At the the study of a defect (r2SCAN, along one configuration coordinate) level, a Ge-for-P substitution in lanthanum phosphide LaP7 in P21/c, no. 14 shows a width of the defect's emission band at half its height, at 300 K of 0.23 eV and a defect's Huang-Rhys factor of 6.4.
According to the study of a defect (r2SCAN+rVV10, along one configuration coordinate), a Mn-for-Sn substitution in Ag2CdSnSe2S2 in C2, no. 5 has a width of the defect's emission band at half its height, at 300 K of 0.16 eV.
At the the study of a defect (r2SCAN, along one configuration coordinate) level, a Mn-for-Nb substitution in niobium molybdenum oxide Nb2MoO8 in P1, no. 1 shows a width of the defect's emission band at half its height, at 300 K of 0.61 eV and a defect's Huang-Rhys factor of 15.4.
At the the study of a defect (r2SCAN, along one configuration coordinate) level, a Cd-for-Al substitution in Al17O21N3 in P1, no. 1 shows a width of the defect's emission band at half its height, at 300 K of 0.76 eV and a defect's Huang-Rhys factor of 14.9.
At the the study of a defect (r2SCAN, along one configuration coordinate) level, a Cr-for-Cu substitution in Cu6Zn3Sn3Se4S8 in Cm, no. 8 shows a width of the defect's emission band at half its height, at 300 K of 0.17 eV.
According to the study of a defect (r2SCAN, along one configuration coordinate), an Au-for-Be substitution in BeZnSi2As4 in I-4, no. 82 has a width of the defect's emission band at half its height, at 300 K of 0.16 eV.
According to the study of a defect (r2SCAN, along one configuration coordinate), a Cr-for-Si substitution in SiO2 in Ibam, no. 72 has a width of the defect's emission band at half its height, at 300 K of 0.90 eV and a defect's Huang-Rhys factor of 13.3.
According to the study of a defect (r2SCAN, along one configuration coordinate), a Cr-for-Y substitution in yttrium scandium oxide Y3ScO6 in Ia-3, no. 206 has a width of the defect's emission band at half its height, at 300 K of 0.76 eV and a defect's Huang-Rhys factor of 20.6.
According to the study of a defect (r2SCAN+rVV10, along one configuration coordinate), a Pb-for-Mg substitution in magnesium indium tin arsenide MgIn2SnAs4 in I-42m, no. 121 has a width of the defect's emission band at half its height, at 300 K of 0.21 eV and a defect's Huang-Rhys factor of 7.1.
According to the study of a defect (r2SCAN, along one configuration coordinate), an As-for-S substitution in monoclinic Cu2SiS3 has a width of the defect's emission band at half its height, at 300 K of 0.19 eV.
According to the study of a defect (r2SCAN, along one configuration coordinate), a Ni-for-Mn substitution in 8-MnP4 has a width of the defect's emission band at half its height, at 300 K of 0.18 eV and a defect's Huang-Rhys factor of 2.7.
At the the study of a defect (r2SCAN+rVV10, along one configuration coordinate) level, a Ge-for-Te substitution in ordered Mg0.25Cd0.75Te in P-43m, no. 215 shows a width of the defect's emission band at half its height, at 300 K of 0.32 eV and a defect's Huang-Rhys factor of 19.8.
According to the study of a defect (r2SCAN+rVV10, along one configuration coordinate), a Cu-for-Mg substitution in MgC20N2F28 in P-1, no. 2 has a width of the defect's emission band at half its height, at 300 K of 0.45 eV and a defect's Huang-Rhys factor of 2.6.
At the the study of a defect (r2SCAN, along one configuration coordinate) level, Mn on Si's site in Cu2ZnSiTe3S in Cm shows a width of the defect's emission band at half its height, at 300 K of 0.13 eV.
At the the study of a defect (r2SCAN, along one configuration coordinate) level, a Cr-for-Ga substitution in beta-Ga2O3 shows a width of the defect's emission band at half its height, at 300 K of 0.64 eV and a defect's Huang-Rhys factor of 10.1.
According to the study of a defect (r2SCAN, along one configuration coordinate), an In-for-Sr substitution in strontium hafnium oxide Sr2HfO4 in P42/ncm, no. 138 has a width of the defect's emission band at half its height, at 300 K of 0.71 eV and a defect's Huang-Rhys factor of 39.1.